First-principles data

trigonal zinc sulfide (ZnS) (#156), +2.4% (0001) biaxial strain by r2SCAN+D3(BJ) -> mean clamped-ion dielectric constant 5.412, n_avg (long-wavelength limit, mean over directions) 2.326, birefringence (n_e − n_o) -0.023 [experiment: unstrained ZnS (phase not stated): electronic permittivity 5.07 (300 K), refractive index 2.37 (mean index); unstrained ZnS (wurtzite, P63mc): size of the birefringence 0.004 (single crystal, at 1400 nm)]
HgMg3Te4 (Amm2), +2% uniaxial strain along [001], other dimensions held by GGA-PBEsol (remark: doubtful) -> mean clamped-ion dielectric constant 7.393, n_avg (long-wavelength limit, mean over directions) 2.719
orthorhombic In3BP3Sb (#38) by r²SCAN (remark: doubtful) -> mean clamped-ion dielectric constant 12.09, n_avg (long-wavelength limit, mean over directions) 3.477
FrCsTiCl6 (F-43m) by r2SCAN+D3(BJ) -> mean clamped-ion dielectric constant 3.110, n_avg (long-wavelength limit, mean over directions) 1.764, birefringence (n_e − n_o) 0.000
ScInZn2Rh2O8 (C2/m) by GGA-PBEsol (remark: doubtful) -> mean clamped-ion dielectric constant 6.202, n_avg (long-wavelength limit, mean over directions) 2.490
monoclinic CuAg2C3N3SeS2 (#8) by BLYP+U+D3(BJ) -> mean clamped-ion dielectric constant 3.788, n_avg (long-wavelength limit, mean over directions) 1.946
CsAcTe2 (R-3m) by r²SCAN -> mean clamped-ion dielectric constant 5.004, n_avg (long-wavelength limit, mean over directions) 2.237, birefringence (n_e − n_o) -0.221
MgCdZnSe3 (R3m) by GGA-PBEsol (remark: doubtful) -> mean clamped-ion dielectric constant 6.505, orientation-averaged phonon thermal conductivity at 300 K 5.147 W/mK, in-plane (⊥ c) lattice thermal conductivity at 300 K 5.784 W/mK, lattice thermal conductivity in the c direction at 300 K 3.874 W/mK, directionally averaged lattice thermal conductivity at 300 K without isotope scattering 5.301 W/mK, n_avg (long-wavelength limit, mean over directions) 2.551
tetragonal K3VO8 (#121) by r²SCAN -> mean clamped-ion dielectric constant 2.802, n_avg (long-wavelength limit, mean over directions) 1.674
monoclinic TlGaO2Cl2 (#15) by r2SCAN+D4 -> mean clamped-ion dielectric constant 4.069, n_avg (long-wavelength limit, mean over directions) 2.017
Tl2ZrF6 (P-3m1), +3% biaxial strain in the (0001) plane by r²SCAN -> mean clamped-ion dielectric constant 2.848, n_avg (long-wavelength limit, mean over directions) 1.688, birefringence (n_e − n_o) -0.039
Bi3SbO2Te4 (Cm), on the lattice of Bi3SbO2Se4 by r2SCAN+D3(BJ)-ATM (remark: doubtful) -> mean clamped-ion dielectric constant 20.75, n_avg (long-wavelength limit, mean over directions) 4.556
CsNaZn2P2 (P4mm) by GGA-PBEsol (remark: doubtful) -> mean clamped-ion dielectric constant 9.249, n_avg (long-wavelength limit, mean over directions) 3.041
orthorhombic bismuth niobate (BiNbO4) (#36), +2% (001) biaxial strain, out-of-plane dimension fixed by r2SCAN+D3(BJ) -> mean clamped-ion dielectric constant 5.872, n_avg (long-wavelength limit, mean over directions) 2.423
orthorhombic BeZnTe2 (#26) by r2SCAN+D3(BJ)-ATM -> mean clamped-ion dielectric constant 7.273, n_avg (long-wavelength limit, mean over directions) 2.697
tetragonal K2NaOBr (#123) by GAM (remark: doubtful) -> mean clamped-ion dielectric constant 3.042, n_avg (long-wavelength limit, mean over directions) 1.744